We ran PET-OMat-S (machine-learned potential) on tetragonal intermetallic MnFeAl in P4/nmm, no. 129 and found that its lowest ω_opt(Γ) (< 0 if imaginary) is 146.9 cm-1. When rhombohedral Al2As3In2Sb in R3m, no. 160 (+3% axial strain along [1-100] at fixed cross-section) is calculated with PBEsol, the lowest ω_opt(Γ) (< 0 if imaginary) is 30.48 cm-1. When tetragonal CdPb4Se4Te in I4/m, no. 87 is calculated with GFN1-xTB (tight binding), the lowest ω_opt(Γ) (< 0 if imaginary) is 34.31 cm-1. We ran rVV10 on monoclinic At2I in C2, no. 5 and found that its lowest ω_opt(Γ) (< 0 if imaginary) is 14.32 cm-1. We ran PBEsol on monoclinic intermetallic Pb7Sn3 in C2/m, no. 12 (at the lattice parameters of In7Sn3) and found that its lowest ω_opt(Γ) (< 0 if imaginary) is 21.80 cm-1. When monoclinic C2N2S2Zn in C2/m, no. 12 is calculated with rVV10, the lowest ω_opt(Γ) (< 0 if imaginary) is -68.95 cm-1. When SC16 gallium arsenide (ε_[001] = +1%, uniaxial) is calculated with Tersoff (force field), the lowest ω_opt(Γ) (< 0 if imaginary) is 73.47 cm-1. We ran PET-MAD-S 1.6 (machine-learned potential) on rhombohedral At2KLiSe6 in R3, no. 146 and found that its lowest ω_opt(Γ) (< 0 if imaginary) is -71.54 cm-1. We ran HSEsol on trigonal SrMgAu2Si2 (strontium magnesium gold silicide) in P-3m1, no. 164 (at the lattice parameters of SrMgCu2Si2) and found that its lowest ω_opt(Γ) (< 0 if imaginary) is 76.29 cm-1. When full-Heusler Ru2SiV (P = 10 GPa) is calculated with vdW-DF-cx (remark: not the ground state), the lowest ω_opt(Γ) (< 0 if imaginary) is 248.7 cm-1. When cubic IrPtSi (iridium platinum silicide) in F-43m, no. 216 is calculated with BLYP, the lowest ω_opt(Γ) (< 0 if imaginary) is 165.4 cm-1. We ran SevenNet-l3i5 (machine-learned potential) on monoclinic ordered GeS0.5Te0.5 in Cm, no. 8 (biaxially strained by +0.5% in the (100) plane) (remark: doubtful: it relaxed to a cell whose proportions differ from the given one's by over 8%) and found that its lowest ω_opt(Γ) (< 0 if imaginary) is 55.28 cm-1. We ran PBEsol on Au3VSe4 in P-43m and found that its lowest ω_opt(Γ) (< 0 if imaginary) is 32.06 cm-1. When Hf2SnSSe5 in Cm (+1% uniaxial strain along [010]) is calculated with PET-OMat-S+D3(BJ) (machine-learned potential), the lowest ω_opt(Γ) (< 0 if imaginary) is 41.63 cm-1. We ran r2SCAN on monoclinic GeMoSi3V in Cm, no. 8 (biaxially strained by +1.5% in the (100) plane) and found that its lowest ω_opt(Γ) (< 0 if imaginary) is 174.8 cm-1. When V9Ti2Re in Cmmm is calculated with r2SCAN, the lowest ω_opt(Γ) (< 0 if imaginary) is 135.0 cm-1.